(101)-oriented alpha-cristobalite SiO$_{2}$ with 4.9 Q3 Si-OH surface sites per nm², band of the torsion of OH bonded to Hf (one mode per cell) at the reacting site before the step Hf-O-H* + SiH3(NiPr2) → Hf-O-SiH3* + HNiPr2 (earlier: HfCl4 binds at O-H and loses Cl as HCl, then H2O replaces the grafted group's Cl with OH, releasing HCl (three times)), simulation cell of 1.6 nm² | PBEsol (remark: not checked against measurements; less sure, as it couples to atoms that were held; rough, from few k-points) | infrared intensity per cell, sum of the two in-plane polarizations: 9.2 km/mol
H-covered Si(001)-2×1, band of the antisymmetric B-H stretch of BH2 bonded to two Si (one mode per cell) at the reacting site after the step BH3(g) + H* → BH2* + H2(g) (at a surface Si atom), 2.4 nm² cell | r²SCAN+rVV10 (remark: not checked against measurements; this method's intensities are noisy on Si and Ge, and weak ones by twofold or more; the product may have lower forms) | IR intensity per cell with the field normal to the surface: 0.0 km/mol